Calculations on a free-standing (010) film of 6 cation layers cut from antipolar orthorhombic (Pbca) HfO2 (indexed on a 10.0 × 5.2 × 5.0 Å cell, with 5 H2O taken up on each face per 50 Å² cell) with r2SCAN+rVV10 (remark: not checked against measurements) yield a change from the bulk in the spacing between cation layers 1 and 2 (counted from the surface, mean of both faces) of 0.6 %, a change from the bulk in the spacing between cation layers 2 and 3 (counted from the surface, mean of both faces) of 0.0 % and a change from the bulk in the spacing between cation layers 3 and 4 (counted from the surface, mean of both faces) of 0.0 %.

Calculations on a vacuum-separated ZrO2 (100) slab containing 6 cation planes and constructed from the non-centrosymmetric orthorhombic structure (space group Pca2_1) (polar axis: c, adsorbed H2O: 4 per face, cell area: 26 Å²) with r2SCAN+rVV10 (remark: not checked against measurements; some molecules are loosely bound and turn easily; sensitive to the arrangement of H) yield a change from the bulk in the spacing between cation layers 1 and 2 (counted from the face with the higher vacuum level) of 0.7 %, a change from the bulk in the spacing between cation layers 2 and 3 (counted from the face with the higher vacuum level) of 0.1 %, a change from the bulk in the spacing between cation layers 3 and 4 (counted from the face with the higher vacuum level) of 0.1 %, a change from the bulk in the spacing between cation layers 4 and 5 (counted from the face with the higher vacuum level) of 0.0 % and a change from the bulk in the spacing between cation layers 5 and 6 (counted from the face with the higher vacuum level) of 0.1 %.

Calculations on a free-standing (110) film of 10 cation layers cut from monoclinic (P21/c) Hf0.5Zr0.5O2 (Hf and Zr in alternate planes, bare) with r2SCAN+rVV10 (remark: this method missed its lab check) yield a change from the bulk in the spacing between cation layers 1 and 2 (counted from the face with the higher vacuum level) of -16.6 %, a change from the bulk in the spacing between cation layers 2 and 3 (counted from the face with the higher vacuum level) of 7.2 %, a change from the bulk in the spacing between cation layers 3 and 4 (counted from the face with the higher vacuum level) of -4.7 %, a change from the bulk in the spacing between cation layers 4 and 5 (counted from the face with the higher vacuum level) of 1.8 %, a change from the bulk in the spacing between cation layers 5 and 6 (counted from the face with the higher vacuum level) of -2.0 % and a change from the bulk in the spacing between cation layers 6 and 7 (counted from the face with the higher vacuum level) of 1.8 %.

Calculations on a free-standing (110) film of 14 cation layers cut from zinc blende (F-43m) ZnO (pristine surface, indexed using lattice parameters 4.5, 4.5 and 4.5 Å) with r2SCAN+rVV10 (remark: this method missed its lab check) yield a change from the bulk in the spacing between cation layers 1 and 2 (counted from the surface, mean of both faces) of -17.2 %, a change from the bulk in the spacing between cation layers 2 and 3 (counted from the surface, mean of both faces) of 4.3 %, a change from the bulk in the spacing between cation layers 3 and 4 (counted from the surface, mean of both faces) of -1.8 %, a change from the bulk in the spacing between cation layers 4 and 5 (counted from the surface, mean of both faces) of 0.9 %, a change from the bulk in the spacing between cation layers 5 and 6 (counted from the surface, mean of both faces) of -0.4 % and a change from the bulk in the spacing between cation layers 6 and 7 (counted from the surface, mean of both faces) of 0.3 %.

With r2SCAN+rVV10, we obtain for a free-standing (100)-oriented anatase TiO2 film (I41/amd, 12 cation layers thick) (pristine surface) (remark: this method missed its lab check) a change from the bulk in the spacing between cation layers 1 and 2 (counted from the face with the higher vacuum level) of -13.9 %, a change from the bulk in the spacing between cation layers 2 and 3 (counted from the face with the higher vacuum level) of 11.0 %, a change from the bulk in the spacing between cation layers 3 and 4 (counted from the face with the higher vacuum level) of -6.6 %, a change from the bulk in the spacing between cation layers 4 and 5 (counted from the face with the higher vacuum level) of 4.7 %, a change from the bulk in the spacing between cation layers 5 and 6 (counted from the face with the higher vacuum level) of -3.3 % and a change from the bulk in the spacing between cation layers 6 and 7 (counted from the face with the higher vacuum level) of 3.1 %.

Calculations on a free-standing β-Ga2O3 (100) slab (C2/m phase) with 6 cation layers (indexed with a = 12.2 Å, b = 3.0 Å, c = 5.8 Å, (2×1) slab, each surface with 4 adsorbed HF per 35 Å²) with r2SCAN+rVV10 (remark: not checked against measurements) yield a change from the bulk in the spacing between cation layers 1 and 2 (counted from the surface, mean of both faces) of -0.1 %, a change from the bulk in the spacing between cation layers 2 and 3 (counted from the surface, mean of both faces) of 0.0 % and a change from the bulk in the spacing between cation layers 3 and 4 (counted from the surface, mean of both faces) of -0.1 %.